the Pa₃PbB (100) surface (Pm-3m, cubic) was studied in r2SCAN+rVV10, where its surface energy γ equals 1.43 J m-2. the LaNiAl (11-20) surface (P-62m, hexagonal) (nonmagnetic calculation) was studied in r²SCAN, where its surface energy γ equals 1.12 J m-2. Within r²SCAN, the YMgSi (001) surface (I4/mmm, tetragonal) is found to have a surface energy γ of 0.98 J m-2. the AlSbO₄ (101) surface (P2₁2₁2, orthorhombic) was studied in r2SCAN+rVV10, where its surface energy γ equals 1.63 J m-2.